DFT results

formula & space group & functional & polycrystalline shear modulus in the Voigt-Reuss-Hill approximation [GPa] & E_VRH [GPa] & second-order elastic constant C11 [GPa] & second-order elastic constant C12 [GPa] & second-order elastic constant C13 [GPa] & second-order elastic constant C33 [GPa] \\
\hline
Al5P4As & I-4m2 & PET-OMAD-S (machine-learned potential) & 41.24 & 105.5 & 143.1 & 34.91 & 61.13 & 116.2 \\